Simulation summary

| crystal | space group | system | experiment | theory | remark | result |
|---|---|---|---|---|---|---|
| V2O (vanadium oxide) | P-3m1 | - | - | HSE | - | calculated band gap 0.00 eV |
| BaSr2Ca2Mg | I-4m2 | - | - | r²SCAN | - | formation energy 0.00 eV per atom |
| VInF3 | Pm-3m | - | - | TPSSh | - | volume 14.6 Å³ per atom |
| ordered Sn0.25Ge0.75 | R3m | +1.5% biaxial (0001) strain at constant perpendicular cell length | - | vdW-DF2 | - | density of states within about 0.2 eV of the Fermi level 0.166 states/eV per atom; mean Fermi velocity 5.556 10⁵ m/s; energy relative to the unstrained cell 3.449 meV/atom; mean in-plane stress, positive in tension 1.282 GPa |
| ordered Ge0.25Si0.75 | I-42d | +3% [100] uniaxial strain | - | DFT-LDA | - | lowest optical phonon at the zone centre (negative if imaginary) 115.1 cm⁻¹ |
| MgHgZn3S3Te2 | Cm | - | - | HSE | - | lowest optical phonon at the zone centre (negative if imaginary) 32.04 cm⁻¹ |
| elemental fluorine | Cmce | pressurized to 2 GPa | - | r2SCAN+D3(BJ) | - | volume 11.9 Å³ per atom |
| NbW4 intermetallic | I4/m | - | - | HSE | - | formation energy -0.05 eV per atom |
| HfZr5Ga3N3 (hafnium zirconium gallium nitride) | Cm | - | - | DFT-LDA | - | density of states within about 0.4 eV of the Fermi level 0.387 states/eV per atom |
| Ca2IrB (calcium iridium boride) | R3m | - | - | rev-vdW-DF2 | doubtful | mean Fermi velocity 3.583 10⁵ m/s |
| Tl3Ag3Te5Se | Cm | - | - | r2SCAN+SOC | doubtful: it includes the strain energy of another functional's geometry | energy of mixing from AgTlSe2 and AgTlTe2 in the R-3m structure 2.862 meV/atom |
| CaCdAl8O14 (calcium cadmium aluminum oxide) | C2 | - | - | mBEEF | - | volume 12.4 Å³ per atom |
| boron subphosphide | R-3m | - | thermal conductivity 0.38 W/(cm K) (rhombohedral), thermal conductivity 0.38 W/(cm K) (polycrystal, 298 K, impure oligocrystalline sample) | PET-OMAD-S (machine-learned potential) | - | mean lattice thermal conductivity at 300 K 141.8 W/(m K); lattice thermal conductivity across the c axis at 300 K 148.2 W/(m K); lattice thermal conductivity along the c axis at 300 K 128.8 W/(m K); mean lattice thermal conductivity at 300 K with a single isotope of each element 157.8 W/(m K) |
| ordered FrCs0.5K1.5Cl3 | C2/m | lattice fixed to that of Fr2CsK3Br6 | - | r2SCAN+D4+SOC | - | calculated smallest direct gap 4.886 eV |
| SrPtZn intermetallic | P63/mmc | lattice fixed to that of BaPtZn | - | GGA-PBEsol | doubtful | density of states within about 0.2 eV of the Fermi level 0.412 states/eV per atom |
| NiPt3Cu8 intermetallic | P-3m1 | - | - | BEEF-vdW | - | volume 13.3 Å³ per atom |